Computed values

Task: estimate the r2SCAN meta-GGA result for K_Sc in cubic ScAl in Pm-3m, #221 (remark: not checked against measurements; may not be converged with the cell's size).
Answer: solution energy (against bulk K and bulk Sc) 3.07 eV

Task: estimate the HSE06 on r2SCAN geometries result for a Ga atom (bonded to 4 O at 1.83 to 1.86 Å) in amorphous Ga-Zn-O with Ga:Zn = 2:1 (pristine structure from quench run 5) (remark: such values missed their lab check; a learned potential made the glass).
Answer: quadrupole coupling C_Q of ⁷¹Ga -7.9 MHz

Q: What does harmonic transition-state theory on RPBE//rev-vdW-DF2 give for Ir(cyclo[CCH2CH2CHCHCH2CH2CH])(MeCp)(a) → Ir(MeCp)(a) + cyclo[CCH2CH2CHCHCH2CH2CH](a) on the Ir(100) facet (remark: a much lower path may exist; no saddle, and the path may rise further)?
A: The log10 of the backward rate constant in s⁻¹ (300 °C, per site at unit coverages) is -4.1.

Q: What does LAK on r2SCAN geometries give for an O atom (bonded to 1 In, 1 Ga and 2 Zn; 3.08 Å from the defect) at an O vacancy (charge +2; the missing O was bonded to 2 In and 1 Ga; nearest metals In at 2.2 Å, Ga at 2.8 Å, In at 3.0 Å, Zn at 3.2 Å and Ga at 3.3 Å) in amorphous multicomponent oxide with In, Ga and Zn cations in a mole ratio of 1:3:2 (remark: such values missed their lab check; a learned potential made the glass)?
A: The quadrupole coupling C_Q of ¹⁷O is 3.37 MHz.

Q: What does HSE06 hybrid DFT give for Ag_Si in zinc-blende silicon carbide (3C polytype, charge +1, spin 1, about C3v symmetry, nucleus: Si with 4 C at 1.85 to 1.88 Å, 1.85 Å from the atom with the most spin, mean of 6 alike) (remark: the isotropic part lacks core polarization)?
A: The isotropic ²⁹Si hyperfine coupling a is 9.22 MHz and the axial ²⁹Si hyperfine coupling b (A∥ = a + 2b) is -0.35 MHz.

Q: What does HSE06 hybrid DFT give for extra O atom at an interstitial site near the amorphous HfO2/amorphous In2O3 interface (0.0 Å deep in amorphous HfO2 measured from interface 1, +2 state with 1 Hf and 2 O neighbours, -2 state with 2 Hf and 1 In neighbours) (remark: one site in one model; one charge is only metastable; not converged with the cell's size; this method missed its lab check)?
A: The transition level above valence band of amorphous In2O3 (0/-1) is 2.34 eV, the transition level below conduction band of amorphous In2O3 (0/-1) is -0.30 eV, the transition level above valence band of amorphous HfO2 (0/-1) is 2.64 eV and the transition level below conduction band of amorphous HfO2 (0/-1) is 2.92 eV.

Q: What does PBEsol + Landauer transport give for W on the Ni site at the (011) twin boundary in MnP-type NiSi (3.01 at/nm² of solute) (remark: the same calculation in r2SCAN missed its lab check on pure metals' clean boundaries; may not be converged)?
A: The specific resistance added to the clean boundary's is 0.46 fΩ m², the specific resistance is 2.24 fΩ m², the mean electron reflection probability is 56.1 % and the Landauer conductance per area is 0.2505 ×10¹⁵ S/m².

Task: estimate the r2SCAN meta-GGA result for an O atom (bonded to 1 Ga and 2 Zn; 2.90 Å from the defect) at an O vacancy holding one H (charge -1; as H on metal; the missing O was bonded to 2 Ga and 1 Zn; nearest metals Ga at 1.2 Å, Ga at 1.7 Å, Zn at 2.7 Å, Ga at 3.5 Å and Zn at 3.6 Å) in amorphous Ga-Zn oxide (Ga:Zn = 1:1) (remark: such values missed their lab check; a learned potential made the glass; metals trap two of the electrons).
Answer: quadrupole coupling C_Q of ¹⁷O 4.71 MHz and field-gradient asymmetry η 0.38

Q: What does transition-state theory with Eckart tunneling on r2SCAN-D4//ωB97X-D3(BJ) give for the gas-phase ligand exchange Ni(tmeda)Cl2 + SiH2I2 → Ni(tmeda)ClI + SiH2ClI (tmeda: tetramethylethylenediamine) (remark: not checked against measurements)?
A: The log10 of the rate constant in cm³ molecule⁻¹ s⁻¹ (100 °C, high-pressure limit) is -21.2, the log10 of the rate constant in cm³ molecule⁻¹ s⁻¹ (200 °C, high-pressure limit) is -20.2, the log10 of the rate constant in cm³ molecule⁻¹ s⁻¹ (300 °C, high-pressure limit) is -19.6 and the log10 of the rate constant in cm³ molecule⁻¹ s⁻¹ (400 °C, high-pressure limit) is -19.1.

Q: What does r2SCAN meta-GGA give for an Y atom inserted into amorphous SiOCN containing 11% H (defect charge +1, ensemble average over cells) (remark: the glass is a bond-switching model)?
A: The Bader charge of Y (at the start of migration) is 2.24 e, the net spin moment (at the start of migration) is 0.0 μB, the distance from Y to its nearest atom (at the start of migration) is 2.04 Å and the strain energy of the glass (at the start of migration) is 7.58 eV.

Q: What does DD-r2SCAN give for interstitial N in HfZrO4 in Pc (net spin 0 μB at charge +3 and 1 μB at charge +2, in a metastable form at charge +3) (remark: the host also self-traps holes; such values missed their lab check)?
A: The vertical photoionization energy (hole release from charge +3) is 2.79 eV.

Task: estimate the binary-encounter-Bethe (BEB) theory on G0W0 levels//ωB97X-D3(BJ) result for gaseous WO(OH)2 (name: dihydroxooxotungsten) (remark: not checked against measurements).
Answer: peak total electron-impact ionization cross section 10.9 Å² and electron energy at the peak of the ionization cross section 82 eV

Q: What does r2SCAN+rVV10 give for the band of the umbrella of CH3 bonded to Si (3 modes per cell) at the reacting site before the step O-SiMe3* + InMe3 → O-InMe2* + SiMe4 (earlier: SiMe3(NMe2) binds at O-H and loses NMe2 as HNMe2) on α-cristobalite SiO2(101) with a single-silanol density of 4.9 nm⁻² (in-plane cell area of 1.6 nm²) (remark: not checked against measurements)?
A: The infrared intensity (per cell, field normal to the surface) is 18 km/mol.

Task: estimate the PBEsol ΔSCF on r2SCAN+rVV10 geometries result for an O atom (bonded to C, and to 2 Ga of the surface) of intact adsorbed acetic acid on beta-Ga2O3 (010) (clean surface) (adsorption density 0.73 nm⁻²) (remark: its lab check passed, but had no case like this; the surface is metastable, as it has a lower form; at best metastable, as a reacted form is lower; a bond of the surface opens).
Answer: core-level O 1s binding energy (from the vacuum level of the adsorbate-free surface, calibrated to one measured line) 537.40 eV and core-level O 1s binding-energy shift (relative to the substrate's own line) 0.97 eV

Task: estimate the r2SCAN meta-GGA result for osmium diffusion by exchange with a vacancy in tetragonal TiAlN2 in I4_1/amd, #141 (alloy with ordered site occupancy, diffusing atom at a N lattice site, forming a pair with a missing N atom) (remark: not checked against measurements).
Answer: solute-vacancy binding energy (positive if they attract) 1.41 eV

Task: estimate the HSE06 hybrid DFT result for a •As≡Ga3 dangling bond with an added H, near the interface of HfO2 on GaAs(110) (1.1 Å into GaAs from interface 2, bottom GaAs (110) face / HfO2) (remark: one site in one model; the passivant doesn't stay bonded at the defect; the defect moves or rebonds away from this site; its depth differs with its charge; this method missed its lab check).
Answer: isotropic As-75 hyperfine coupling of the atom with the most spin (charge state -1) 190.1 MHz

Task: estimate the HSE06 hybrid DFT result for a nearest-neighbor Ti_Hf–Mg_Hf pair in m-hafnium oxide (charge -1, spin 1/2, about C1 symmetry, nucleus: Hf with 7 O at 2.05 to 2.23 Å, 2.23 Å from the atom with the most spin) (remark: this charge is never the stable one; the isotropic part lacks core polarization).
Answer: isotropic ¹⁷⁷Hf hyperfine coupling a -17.1 MHz and axial ¹⁷⁷Hf hyperfine coupling b (A∥ = a + 2b) -0.57 MHz

Task: estimate the rev-vdW-DF2//r2SCAN+rVV10 result for the removal of one surface atom as CCl(g) on diamond(111), with one H on each top C atom, after replacing 9.1 H per nm² by Cl (surface area of 0.88 nm² per cell) (remark: not checked against measurements; an upper bound).
Answer: removal energy (at the easiest site found, with any ligands taken from the surface) 8.49 eV

Q: What does DD-r2SCAN give for C on La's site in hexagonal La2O3 in P-3m1 (net spin 2 μB at charge -3 and 1 μB at charge -4) (remark: the same atoms are lower as another defect; such values missed their lab check)?
A: The vertical emission energy if radiative (electron capture at charge -3) is 0.14 eV and the vertical photoionization energy (electron release from charge -4) is 2.25 eV.

Q: What does r2SCAN meta-GGA give for an O atom (bonded to 3 In and 1 Ga; 3.12 Å from the defect) at two interstitial H from a split H2 (charge 0; as one H on metal and a hydroxyl; the metals nearest to either H are In at 1.7 Å, Zn at 2.5 Å, Ga at 2.6 Å, In at 2.6 Å and Ga at 3.0 Å) in amorphous multicomponent oxide with In, Ga and Zn cations in a mole ratio of 2:1:1 (remark: such values missed their lab check; a learned potential made the glass; the structure isn't a minimum in HSE06)?
A: The quadrupole coupling C_Q of ¹⁷O is 2.98 MHz and the field-gradient asymmetry η is 0.47.

Task: estimate the HSE06 on r2SCAN geometries result for an O atom (bonded to 2 In and 2 Ga at 1.85 to 2.44 Å) in amorphous In-Ga-O with In:Ga = 3:1 (pristine structure from quench run 8) (remark: such values missed their lab check; a learned potential made the glass).
Answer: quadrupole coupling C_Q of ¹⁷O 2.89 MHz

Q: What does detailed balance with unit sticking on rev-vdW-DF2 give for HCl adsorbed on Al/Cu-terminated θ-CuAl2(101) (remark: this method missed its lab check on binding energies)?
A: The log10 of the desorption rate constant in s⁻¹ (200 °C) is 11.5, the log10 of the desorption rate constant in s⁻¹ (300 °C) is 11.9 and the log10 of the desorption rate constant in s⁻¹ (400 °C) is 12.1.

Task: estimate the r2SCAN meta-GGA result for a Ga atom (bonded to 5 O; 3.60 Å from the defect) at an O vacancy (charge 0; the missing O was bonded to 2 In and 1 Zn; nearest metals In at 2.0 Å, Zn at 2.3 Å, In at 2.6 Å, Zn at 2.6 Å and In at 3.0 Å) in amorphous multicomponent oxide with In, Ga and Zn cations in a mole ratio of 2:1:3 (remark: not checked against measurements; a learned potential made the glass; it may ionize in a larger cell; with the core hole its sign may differ).
Answer: initial-state Ga 1s binding-energy shift (relative to its element's mean in the defect-free film) 0.08 eV and initial-state Ga 1s binding-energy shift (relative to the same atom without the defect) 0.01 eV

Task: estimate the DFT (PBEsol) result for randomly placed Ti atoms on Cu sites in Cu in Fm-3m (2.9 per 100 lattice sites).
Answer: density 9.16 g/cm³ and volume change from the perfect crystal with as many sites (uncertain by 0.5 points or more) 1.6 %

Q: What does r2SCAN+rVV10 give for a (001) superlattice of perovskite CaTiO3 and CaZrO3 (1 and 1 cation planes in turn, stress-free, space group P21, pseudocubic axes a ≤ b) (remark: not checked against measurements)?
A: The lattice constant a is 3.909 Å, the lattice constant b is 3.919 Å, the lattice constant c is 3.907 Å, the volume per formula unit is 59.82 Å³, the mean bond angle at the anions that join octahedra is 148.9 degrees and the largest deviation of a cell angle from 90° is 1.6 degrees.

Q: What does rev-vdW-DF2 give for the reaction N2H4* → 2 NH2* on Rh(111) precovered with 1.9 (MeCp) per nm² (in-plane cell area 1.57 nm²) (remark: not checked against measurements)?
A: The reaction energy (each species adsorbed separately) is -1.36 eV.

Q: What does r2SCAN+rVV10//rev-vdW-DF2 give for the reaction Mo(PhEt)2* → Mo(PhEt)* + PhEt* on Mo(321) precovered with 7.8 H per nm² (1.67 nm² cell, PhEt: ethylbenzene) (remark: the same calculation in rev-vdW-DF2 missed its lab check on clean surfaces' barriers; an adsorbate's ring lies on the surface, and has nearly left its metal; DFT didn't follow the whole path)?
A: The activation barrier from the adsorbed reactant is 0.52 eV.

Q: What does r2SCAN meta-GGA give for an ordered alloy with Si on 1 of 8 In sites in InP in F-43m (neutral In7SiP8 cell of symmetry F-43m, in shear on (111) along [11-2], other stresses relaxed)?
A: The distance between the In-P neighbours that the load stretches most (at 37.1% shear strain) is 2.768 Å, the distance between the In-P neighbours that the load stretches most (at 38.5% shear strain) is 2.791 Å and the distance between the In-P neighbours that the load stretches most (at 39.4% shear strain) is 2.810 Å.

Q: What does DFT-LDA give for Y-doped zinc-blende AlN (8.33% of cations replaced) (zero stress, one Al44Y4N48 special quasirandom structure (SQS)) (remark: not checked against measurements)?
A: The energy relative to the wurtzite phase is 33.3 meV per formula unit.

Q: What does PBEsol ΔSCF on r2SCAN+rVV10 geometries give for a C atom (bonded to H, O and C, and to O of the surface) of intact adsorbed butanal on hydroxylated anatase TiO2(001), with 4.7 terminal OH per nm² (coverage 0.78 per nm²) (remark: not checked against measurements; the real surface's full reconstruction is left out; at best metastable, as a reacted form is lower; a bond of the surface opens)?
A: The core-level C 1s binding-energy shift (relative to C bonded to H, O and C in gaseous butanal) is -0.02 eV.

Q: What does HSE06 hybrid DFT give for a nearest-neighbor N_O–C_O pair in monoclinic zirconia in P2_1/c, #14 (charge +2, spin 1/2, on the O site with 3 Zr at a mean 2.09 Å and the O site with 3 Zr at a mean 2.09 Å, about C1 symmetry, nucleus: Zr with 6 O at 2.04 to 2.29 Å and 1 C at 2.41 Å, 2.41 Å from the atom with the most spin)?
A: The net spin on the atom (in its Voronoi cell) is 0.052 electrons, the net s spin on the atom (in its PAW sphere) is 0.007 electrons, the net p spin on the atom (in its PAW sphere) is 0.002 electrons, the net d spin on the atom (in its PAW sphere) is 0.035 electrons and the net f spin on the atom (in its PAW sphere) is 0.001 electrons.

Task: estimate the TASK result for an O vacancy with added 2 H near the interface of amorphous SiO2 on amorphous InGaZnO4 (2.2 Å into the amorphous InGaZnO4 from interface 2) (remark: one site in one model; one charge is only metastable; the glass itself may hold the carrier; the passivant doesn't stay bonded at the defect; a nearby site is lower; a lower state of another sort isn't counted; includes a wider rearrangement of the stack; an unsure charge correction; the same calculation in HSE06 missed its lab check).
Answer: transition level above valence band of amorphous InGaZnO4 (+4/+3) 2.90 eV